bare C54-TiSi2(001), intact adsorbed acetylacetone (enol), coverage 0.64 per nm²; r2SCAN on r2SCAN+rVV10 geometries (remark: the thin slab distorts; the surface is metastable, as it has a lower form); WF after adsorption 3.37 eV
Mo(110) with half a monolayer of O adsorbed at three-fold hollows in a (2×1) pattern, adsorbed product of the step H2 → H* + H* (H2 dissociates at a bond to H), 0.89 nm⁻² coverage; r2SCAN on r2SCAN+rVV10 geometries (remark: the product may have lower forms); WF after adsorption 5.20 eV
(2×2)-O/Ru(0001) (0.25 ML, hcp hollow), intact adsorbed N2O, 0.99 nm⁻² coverage; r2SCAN on r2SCAN+rVV10 geometries (remark: at best metastable, as a reacted form is lower); WF after adsorption 5.05 eV
NiSi(010) (clean surface, Pnma indexing, b = shortest axis), intact adsorbed H2S, 0.89 nm⁻² coverage; r2SCAN on r2SCAN+rVV10 geometries (remark: the thin slab distorts; the surface is metastable, as it has a lower form; at best metastable, as a reacted form is lower; a bond of the surface opens); WF after adsorption 4.10 eV
Ir(111) surface with a 1/4 ML (2×2) oxygen overlayer in fcc hollow sites, adsorbed product of the step RuCp2 → Ru(C5H5)* + C5H5*, 0.98 nm⁻² coverage; r2SCAN on r2SCAN+rVV10 geometries (remark: the product may have lower forms); WF after adsorption 4.04 eV
bare Cu(111) surface, reacted GeF4 (split into F3Ge (on Cu) and F (on Cu)), 1.14 nm⁻² coverage; r2SCAN on r2SCAN+rVV10 geometries (remark: other products may be lower); WF after adsorption 5.96 eV
bare Rh(111) surface, reacted XeF2 (split into Xe (on Rh) and 2 × F (on Rh)), 1.01 nm⁻² coverage; r2SCAN on r2SCAN+rVV10 geometries (remark: other products may be lower); WF after adsorption 5.01 eV
bare RuAl(110), reacted ZnEt2 (split into C2H5Zn (on Ru) and C2H5 (on Ru)), coverage 1.00 per nm²; r2SCAN on r2SCAN+rVV10 geometries (remark: other products may be lower); WF after adsorption 4.25 eV